First-principles data

Compound  System  Theory  Remark  Result
otherwise H-terminated 4H-SiC(0001) with bilayer steps  reaction SiCl2(g) + CH3* → CH2(SiHCl2)* (insertion in a surface bond) at a surface C atom at a step's edge, C-H at a neighbouring site, 2.62 nm² periodic surface cell  transition-state theory on HSE06-D3(BJ)//r2SCAN+rVV10  not checked against measurements  log10 of the reaction rate per free site in s⁻¹ from the gas at 1 Torr and 1100 °C -3.9; log10 of the reaction rate per free site in s⁻¹ from the gas at 1 Torr and 1350 °C -2.9; log10 of the reaction rate per free site in s⁻¹ from the gas at 1 Torr and 1600 °C -2.1; log10 k_ads→TS (k in s⁻¹) at 1100 °C 4.9; log10 k_ads→TS (k in s⁻¹) at 1350 °C 6.1; log10 k_ads→TS (k in s⁻¹) at 1600 °C 7.0
Al(CH3CH(CH2)CH3)Cl* → AlCl* + CH3CH(CH2)CH3* on the Al/Sc-terminated Al3Sc(111) surface  -  r2SCAN+rVV10//rev-vdW-DF2  this method puts whole depositions too far uphill  energy change of the surface reaction, each species adsorbed on its own 0.32 eV
monoclinic (P21/c) ZrO2 with In on 6.25% of the cation sites and compensating vacancies on 1.56% of the O sites  stress-free, one quasi-random Zr30In2O63 cell  HSE06  not checked against measurements  ⟨ε∞⟩ 4.46
F at the Σ13 (431)[-111] symmetric tilt grain boundary in bcc Mo  substituting for Mo 1.3 Å from the boundary plane, one solute atom per 1.01 nm²  r2SCAN  this method missed its lab check  segregation energy relative to a substitutional site in bulk Mo (negative = favorable segregation) -1.70 eV
surface reaction CHCHCCHC(ads) + O(ads) → CCHCCHC(ads) + OH(ads) on Ni(111)  -  harmonic transition-state theory on RPBE//rev-vdW-DF2  -  log10(kf/s⁻¹) at 200 °C, per site at unit coverages -2.4; log10(kf/s⁻¹) at 300 °C, per site at unit coverages 0.3; log10(kf/s⁻¹) at 400 °C, per site at unit coverages 2.3; 300 °C reverse rate constant per site at unit coverages, log10(k/s⁻¹) 3.4
clean W(110) surface  reaction HfCl4 → HfCl3* + Cl* at a full inhibitor layer of thiophene (bound by thiophene → C4H4S*; 2.7 per nm²), less one molecule per cell,, supercell area 1.48 nm², p_gas = 10 Pa  transition-state theory on rev-vdW-DF2//r2SCAN+rVV10  not checked against measurements; an unconfirmed saddle; the product can fall back, so it assumes a further step that takes 1 s; with estimated vibrations  log10 of the site-normalised net rate (s⁻¹) at 150 °C, parallel reactions not considered -5.1; log10 of the site-normalised net rate (s⁻¹) at 250 °C, parallel reactions not considered -4.1; log10 of the site-normalised net rate (s⁻¹) at 350 °C, parallel reactions not considered -3.3
gas-phase reaction Fe(CO)4(NMe3) → Fe(CO)4 + NMe3  -  a collision-limit estimate on ωB97M-V//PBE0-D3(BJ)  not checked against measurements; unsure, as CCSD(T) disagrees; a ground state's spin is unsure  log10 of an upper bound on the high-pressure rate constant in s⁻¹ at 200 °C 9.5; log10 of an upper bound on the high-pressure rate constant in s⁻¹ at 300 °C 11.4; log10 of an upper bound on the high-pressure rate constant in s⁻¹ at 400 °C 12.8
bond-breaking step that turns adsorbed CH3CN into adsorbed CH2CN plus hydrogen adatom on N/Ti-terminated TiN(100)  -  harmonic transition-state theory on optB88-vdW//rev-vdW-DF2  the same calculation in rev-vdW-DF2 missed its lab check on barriers  log10 k_fwd (s⁻¹) at 200 °C 1.7; log10 k_fwd (s⁻¹) at 300 °C 3.5; log10 k_fwd (s⁻¹) at 400 °C 4.7; 300 °C reverse rate constant per site at unit coverages, log10(k/s⁻¹) 3.3; log10 of the reactive sticking probability at 300 °C -5.8